First-principles data

| Crystal | Space group | System | Functional | Remark | Result |
|---|---|---|---|---|---|
| MnCo7 | Fm-3m | +0.5% biaxial strain in the (110) plane | PBEsol | doubtful | total magnetic moment per atom 1.66 μB/atom |
| CdGa4S7 | C2/c | - | r²SCAN | doubtful | orientationally averaged effective hole mass (harmonic average) 0.833 m_0 |
| ScTaMoIr | F-43m | - | SCAN | - | DOS near EF (about ±0.2 eV) 0.971 states/eV per atom; average band velocity magnitude at EF 3.380 10⁵ m/s |
| B2PAs | R3m | -2.4% biaxial strain in the (10-10) plane | MACE-MPA-0 (machine-learned potential) | - | volume per atom 12.4 Å^3/atom |
| Co2Ir4GaAl | P4/mmm | - | PBEsol | - | formation energy from the elements -0.21 eV/atom |
| TeSbCl | P3m1 | - | MACE-MPA-0+D3(BJ) (machine-learned potential) | - | volume per atom 32.0 Å^3/atom |
| Mn2Al3Ga3 | C222 | +1.2% biaxial strain in the (001) plane | HSE06 | - | DOS near EF (about ±0.2 eV) 0.354 states/eV per atom; spin polarization near EF -15.63 %; maximum site-projected spin moment 4.127 μ_B |
| AuZnInSe3 | Cm | on the lattice of AgZnInSe3 | PBEsol0 | - | calculated Eg (direct) 0.633 eV |
| CaVAsO6 | P312 | - | HSE06 | - | calculated Eg (direct) 3.302 eV |
| Sc2Ti2WAl3 | I-4m2 | - | PET-OMat-S (machine-learned potential) | - | formation energy from the elements -0.28 eV/atom |
| TbPdAl5 | P4/mmm | - | PET-OMat-S (machine-learned potential) | without LO-TO splitting | highest phonon wavenumber at q = 0 (without LO–TO splitting) 321 cm^-1 |
| Mn23C6 | Fm-3m | at 6 GPa | r²SCAN | doubtful | DOS near EF (about ±0.4 eV) 0.755 states/eV per atom; spin polarization near EF 0.39 %; maximum site-projected spin moment 3.361 μ_B |
| V4IrNi3 | R-3m | - | r²SCAN | doubtful | DOS near EF (about ±0.2 eV) 0.836 states/eV per atom; spin polarization near EF -22.36 %; maximum site-projected spin moment 1.401 μ_B |
| Pb4CdTe5 | I4/mmm | +1% biaxial strain in the (001) plane | HSE06 | - | calculated Eg (direct) 1.345 eV; E_strain 2.067 meV/atom; mean in-plane stress σ∥ (positive = tensile) 1.012 GPa |
| Pt5Cu7 | Cmmm | on the lattice of Ni5Cu7 | HSE12s | - | calculated energy gap 0.00 eV |
| C2Cl4N3Bi | Cmcm | - | r²SCAN | - | calculated energy gap 0.00 eV |
| Ag2HgPbS2Te2 | C2 | +2% uniaxial strain along [010], other dimensions held | r²SCAN | - | mean NN distance 2.623 Å; minimum first-shell coordination distance d_min of Pb 2.601 Å; longest Pb–neighbour distance in the first coordination sphere 2.914 Å |
| GeH3BrClF | Pnma | - | r2SCAN+D3(BJ) | doubtful: the result may have an error that comes from the set-up or the analysis | conduction-band effective mass 2.71 m_0 |
| MoNi3 | Pmmn | +0.8% biaxial strain in the (001) plane | HSE06 | - | calculated energy gap 0.00 eV |
| La2Pd2Cu | C2/m | - | PET-MAD-S 1.6 (machine-learned potential) | - | volume per atom 22.9 Å^3/atom |
| NbF5 | P4/n | - | r2SCAN+D3(BJ) | doubtful | conduction-band effective mass 3.00 m_0 |
| TaMn4Al3 | P4/mmm | - | rSCAN | - | calculated energy gap 0.00 eV |
| Li2GeO3 | Cc | - | r²SCAN | - | conduction-band effective mass 0.52 m_0 |
| Zn3PbHg2S6 | P1 | - | optB86b-vdW | doubtful: it includes the strain energy of another functional's geometry | formation energy from the elements -0.55 eV/atom |